Simulation summary

amorphous indium zinc oxide with an atomic In:Zn ratio of 2:1, Zn atom (neighbours O at 1.99, 2.06, 2.08, 2.10 and 2.27 Å; nearest metal In at 2.82 Å), pristine, quenched model 4 by LAK ΔSCF on r2SCAN geometries (remark: not checked against measurements; a learned potential made the glass) → core-level Zn 2p binding-energy shift (relative to its element's mean in the defect-free film) -0.11 eV
amorphous In-Zn oxide (In:Zn = 1:5), Zn atom (neighbours O at 1.83, 1.89 and 1.94 Å; nearest metal Zn at 2.65 Å; 2.32 Å from the defect) at an O vacancy (charge +2; the missing O was bonded to 2 In and 2 Zn; nearest metals Zn at 2.3 Å, Zn at 2.4 Å, In at 2.4 Å, In at 2.7 Å and Zn at 2.9 Å) by r2SCAN ΔSCF (remark: not checked against measurements; a learned potential made the glass; without the cell's charged background, about 0.2 eV higher per unit of positive charge) → core-level Zn 2p binding-energy shift (relative to its element's mean in the defect-free film) 0.54 eV